DFT results

PBE0-D3(BJ) run on gas-phase reaction SbMe2Et → SbMe2 + Et finished: DH_298 (bond dissociation enthalpy) = 226.3 kJ mol⁻¹, reaction entropy at 298 K and 1 bar = 179 J/(mol K)
r²SCAN+rVV10 run on hydrogen-terminated silicon (111) with one Si-H bond per top-layer atom, etch step (*Si)3SiH + I(g) → (*Si)3Si• + HI(g) (I• taking H), cell area 1.15 nm² (remark: this method missed its lab check on barriers; semilocal DFT tends to lower or remove radicals' barriers; the saddle may be that of another motion; without the halogen atom's spin-orbit coupling) finished: transition-state energy relative to the separated reactants = -0.09 eV
PBEsol on r²SCAN+rVV10 geometries run on tetragonal PbTiO3(001) film (space group P4mm) between two short-circuited MoO2-terminated SrMoO3(001) electrodes, single-domain PbO-terminated slab, 17 cation layers thick, cubic perovskite SrMoO3 constrained to the slab's in-plane lattice, abrupt contacts (remark: the same calculation in r2SCAN+rVV10 missed its lab check; sensitive to the k-mesh; carriers spilled into the film in r2SCAN+rVV10, so barriers and fields reflect a pinned band edge, not the interface; includes any change in the interface's bonding) finished: change in the interfacial barrier EC − EF on ferroelectric switching (P away from minus toward the electrode) = 0.84 eV
HISS run on interstitial molecular O2 in low-density amorphous InGaZnO4 (ρ = 5.24 g/cm³), site: beside a void, form at q = 0: triplet O2, metal bonds: none on either O (remark: a learned potential made the glass; not checked against measurements, and a related check on crystals missed; one site in one model) finished: (0/2−) charge transition level below the CBM = 0.47 eV, (0/1−) charge transition level below the CBM = 0.47 eV, (1−/2−) charge transition level below the CBM = 0.48 eV
r²SCAN+rVV10 run on otherwise clean Si(001)-(2×1) with one subsurface Ge atom directly below the reaction site, reaction SiH2Cl* → SiHCl* + H* (decomposition of an adsorbed fragment; the group's H moves to a surface Si atom that is three or more bonds from its site, and its Si atom bonds to a surface Si atom that is two bonds from its site) at the two atoms of one dimer (Si-SiH2Cl and Si-Cl), 2.36 nm² supercell (remark: a bare dimer is flat rather than buckled in some state) finished: ΔZPE of reaction = 0.01 eV
LAK ΔSCF on r²SCAN geometries run on amorphous InGaZnO_x (In/Ga/Zn molar ratio 2/1/1), In atom (with a share of the trapped electrons; neighbours O at 2.12, 2.19, 2.26 and 2.32 Å; nearest metal Ga at 2.67 Å; 1.79 Å from the defect) at an O vacancy (charge 0; the missing O was bonded to 3 In and 1 Ga; nearest metals In at 1.8 Å, Ga at 1.9 Å, In at 2.6 Å, In at 3.4 Å and In at 3.6 Å) (remark: not checked against measurements; a learned potential made the glass) finished: In 3d core-level shift (CLS) from the mean In binding energy in the pristine film = -0.37 eV
PBE0-D3(BJ)//ωB97X-D3(BJ) run on Mn(CO)3⁻ formation by electron attachment to gas-phase MnH(CO)3 with loss of a neutral hydrogen atom (remark: not checked against measurements; a ground state's spin is unsure) finished: minimum energy thermochemically required for the reaction at 0 K = 1.04 eV
HSE06-D3//r²SCAN+rVV10 run on HfCp(NMe2)3 adsorbed on hydroxylated monoclinic ZrO2(-111), with 4.5 bridging OH per nm², coverage 0.75 per nm², reacted: HfC11H24N3 (with H from the surface, on O) (remark: not checked against measurements; other products may be lower) finished: adsorption energy with surface reaction, referenced to the gas-phase molecule (exothermic negative) = -2.21 eV